Simulation summary

Pt$_{2}$YMg in Fm$\bar{3}$m, no. 225, (110) face, 9.4 Å film; mBEEF; calculated energy gap 0.00 eV
Cu$_{5}$Rh$_{2}$ in C2/c, no. 15, (110) face, 8.3 Å film; LDA (remark: doubtful: it includes the strain energy of another functional's geometry); surface energy 2.68 J/m²